Computed values

bare NiAl(110), ordered monolayer of the carboxylic acid C13H26O2 (R-COOH → RCOO* + ½ H2, R = dodecyl), 3.46 molecules per nm², 2 per cell | rev-vdW-DF2 (remark: not checked against measurements) | reaction energy per molecule relative to the uncoated surface and gas-phase molecules (negative = favorable) -2.43 eV | grafting energy per unit area from the vapour onto the ungrafted surface (negative = favourable) -8.4 eV/nm² | work function Φ of the uncoated substrate 4.89 eV
Ge(100)-(2×1), with one H on each dimer atom, ordered monolayer of the alkene C13H27N (Ge-H* + R-CH=CH2 → Ge-CH2CH2R*, R = 11-aminoundecyl), 3.13 molecules per nm², 1 per cell | r2SCAN+rVV10 on rev-vdW-DF2 geometries (remark: not checked against measurements) | reaction energy per molecule relative to the uncoated surface and gas-phase molecules (negative = favorable) -2.50 eV
bare Al(111), ordered monolayer of the phosphonic acid C4H11O3P (R-PO(OH)2 → RPO3H* + ½ H2, R = butyl), 4.84 molecules per nm², 1 per cell | r2SCAN+rVV10 on rev-vdW-DF2 geometries (remark: not checked against measurements; a thicker slab binds a little more weakly) | reaction energy per molecule relative to the uncoated surface and gas-phase molecules (negative = favorable) -2.73 eV
bare W(110) substrate, ordered monolayer of the amine C6H7N (R-NH2 → RNH2*, R = phenyl), molecules packed at 3.54 per nm², 1 to a cell | rev-vdW-DF2 (remark: not checked against measurements; a ring has leant over, and binds through its carbons) | reaction energy per molecule relative to the uncoated surface and gas-phase molecules (negative = favorable) -1.67 eV | grafting energy per unit area from the vapour onto the ungrafted surface (negative = favourable) -5.9 eV/nm²
bare Co(0001) substrate, ordered monolayer of the carboxylic acid C11H5F17O2 (R-COOH → RCOO* + ½ H2, R = 1H,1H,2H,2H-perfluorodecyl), molecules packed at 3.17 per nm², 1 to a cell | optB88-vdW on rev-vdW-DF2 geometries (remark: not checked against measurements) | reaction energy per molecule relative to the uncoated surface and gas-phase molecules (negative = favorable) -2.21 eV
ZrO₂(001) (monoclinic, clean surface), ordered monolayer of the carboxylic acid C11H5F17O2 (R-COOH → RCOO* + H*, R = 1H,1H,2H,2H-perfluorodecyl, H* on a surface anion), molecules packed at 2.48 per nm², 2 to a cell | r2SCAN+rVV10 on rev-vdW-DF2 geometries (remark: not checked against measurements; the surface may rebuild to a lower form; includes a rearrangement of the surface) | reaction energy per molecule relative to the uncoated surface and gas-phase molecules (negative = favorable) -3.54 eV
bare Ag(111) substrate, ordered monolayer of the phosphonic acid C11H23O3P (R-PO(OH)2 → RPO3H* + ½ H2, R = undec-10-enyl), molecules packed at 3.97 per nm², 2 to a cell | rev-vdW-DF2 (remark: not checked against measurements) | reaction energy per molecule relative to the uncoated surface and gas-phase molecules (negative = favorable) -1.93 eV | grafting energy per unit area from the vapour onto the ungrafted surface (negative = favourable) -7.6 eV/nm² | work function Φ of the uncoated substrate 4.80 eV
bare WC(0001), ending in W, ordered monolayer of the carboxylic acid C9H18O2 (R-COOH → RCOO* + ½ H2, R = octyl), molecules packed at 5.47 per nm², 2 to a cell | optB88-vdW on rev-vdW-DF2 geometries (remark: not checked against measurements) | reaction energy per molecule relative to the uncoated surface and gas-phase molecules (negative = favorable) -3.05 eV